{"compound": "gaseous Ag(Me-amd)", "system": "Me-amd: N,N'-dimethylacetamidinato", "method": "PBE0-D3(BJ)", "shortest Ag-N distance (centre to ligand) [Å]": 2.251, "longest Ag-N distance (centre to ligand) [Å]": 2.256, "intrinsic atomic orbital charge on the central Ag [e]": 0.60, "Bader charge on the central Ag [e]": 0.55}